DFT results

tetragonal As1 Ga4 Sb3 (space group P-4m2), Pb_Ga center (next to 2 As and 2 Sb), 1 in every 16 substituted by MACE-MPA-0 (machine-learned potential) -> substitution energy 0.88 eV